Computed values

At the BEEF-vdW level, a vanadium-for-scandium substitution in AlB2-type scandium diboride (1 of 8 replaced) shows a substitution energy of 0.18 eV.